DFT results

compound & symmetry & functional & remark & result \\
\hline
SbSeS5 & P1 & r²SCAN and r²SCAN+rVV10 & - & electronic permittivity 5.77; ionic permittivity 1.75; refractive index 2.40; birefringence 0.266; reflectance below the gap 0.170; electronic polarisability 29.0 Å³ per formula unit \\
Ba$_{2}$Ca$_{2}$P$_{2}$S & I4/mmm, no. 139 & r²SCAN + SOC & The undoped crystal's own electrons and holes change the coefficient by 10 μV/K or more up to 10¹⁹ per cm³ at 900 K, and the second set's often at heavier doping and lower temperature too. Those values hang on the gap, and on giving electrons and holes the same relaxation time. r2SCAN usually makes a gap too narrow. HSE06 gives these bands a gap of 1.13 eV & undoped carriers of each sign (600 K) 3.6e+16 per cm³; undoped carriers of each sign (900 K) 9.5e+17 per cm³ \\
MnH₂CPO₆ & C2/m & r²SCAN+U & - & magnetic moment 0.0 μB per atom \\
CsNaGeF$_{6}$ & Pbcm, no. 57 & DFT-r2SCAN & - & strongest Raman line 622 cm-1; strongest Raman line percent of area 51; strongest Raman line efficiency 23 ×10⁻⁹ per cm per sr; total Raman efficiency 45 ×10⁻⁹ per cm per sr; mean electronic permittivity 2.00 \\